First-principles data

compound & space group & system & expt. & method & remark & result \\
\hline
Na2K2SeTe & P4mm & S on the Te site, 1 out of 8 & - & DFT-HSE06 & - & calculated largest gap near E_F 2.763 eV; calculated HOMO-LUMO energy gap ΔE_HL 2.763 eV \\
weberite-type NbLa3O7 & Pnma & Y on the La site (6-fold site), 1 out of 12 & undoped NbLa3O7 (phase not stated): band gap = 3.9 eV (powder) & DFT-HSE06 & - & calculated largest gap near E_F 4.562 eV; calculated HOMO-LUMO energy gap ΔE_HL 4.562 eV \\
Zn6CdMgO8 & P3m1 & neutral missing Zn atom (site 2 of 2), 32-atom simulation cell & - & DD-RSH-CAM & doubtful & calculated largest gap near E_F 1.988 eV \\
Mo4S5Te3 & Pm & Bi on the Te site (site 1 of 3), 1 out of 6 & - & HSE06+D3(BJ) & doubtful: a hybrid seldom loses a moment, so this one has probably kept a false state from its start & calculated largest gap near E_F 0.616 eV; calculated HOMO-LUMO energy gap ΔE_HL 0.000 eV; net magnetic moment of the simulation cell (spin only) 0.000 Bohr magnetons; max. atomic spin moment m_s 0.000 Bohr magnetons \\